Calculations on the etch step (*O)3Si(OSi(CH3)3) + HF(g) + HF(g) → (*O)3SiF + HF(g) + Si(CH3)3(OH)(g) (HF replacing OSi(CH3)3, with a second HF as the proton's relay) on a-SiO$_{2}$ slab with a trimethylsilyloxy surface density of 2.1/nm² and a surface OH density of 2.1/nm² (at the Si that starts bonded to O at 1.59, O at 1.61, O at 1.65 and O at 1.65 Å, whose 1.59 Å bond breaks, 1.45 nm² cell) with transition-state theory on HSE06-D3(BJ)//r²SCAN+rVV10 with a CCSD(T) cluster correction (remark: r2SCAN+rVV10 missed its lab check on barriers; one patch of a glass that a learned potential made; one site of one small amorphous model) yield a log10(k/s⁻¹) for barrier crossing from the adsorbed state at 25 °C of -7.2, a log10(k/s⁻¹) for barrier crossing from the adsorbed state at 250 °C of 0.8 and a log10(k/s⁻¹) for barrier crossing from the adsorbed state at 600 °C of 5.1.